| formula | system | functional | remark | harmonic vibrational wavenumber ν̃ [cm⁻¹] | anharmonic wavenumber ν̃_anh (Morse approximation) [cm⁻¹] | harmonic vibrational frequency upon H-to-D isotopic substitution [cm⁻¹] |
|---|---|---|---|---|---|---|
| α-cristobalite SiO2(101) with 4.9 single silanols per nm² | band of the O-H stretch of OH bonded to Si (one mode per cell) at the reacting site before the step O-SiMe3* + ZnEt2 → O-ZnEt* + SiMe3Et (earlier: SiMe3(NMe2) binds at O-H and loses NMe2 as HNMe2), 1.6 nm² cell | r2SCAN+rVV10 | such values missed their lab check in r2SCAN+rVV10 | 3783 | 3594 | 2755 |